First-principles data

Crystal, Symmetry, Theory, Result
LaCoSb2, "P4/nmm, #129", r2SCAN+rVV10, volume 24.3 Å³/atom
Ca4SiN4, P21/c, r²SCAN, density 3.04 g/cm³; energy above competing phases -8 meV/atom; cohesive energy 4.83 eV/atom
Ca incorporated into Al4Ga26In6N36, -, VASP (PBE+U), level above the valence edge 0.5833 eV; log10 of the hole capture coefficient -6.14 cm³/s; DLTS peak temperature 263 K; luminescence energy 1.63 eV
"(Zn, Ag)-codoped CuGaSe2 (10^16 and 10^20.7 cm⁻³, respectively) annealed at 400 °C following growth at 950 °C with anion share 1, copper share 0.5 and a hydrogen partial pressure of 10^−2 bar", -, HSE (33% exact exchange) defect energies with mass action, log10 of the holes per cm³ 19.89; log10 of the solubility per cm³ 21.25; supersaturation -0.156 eV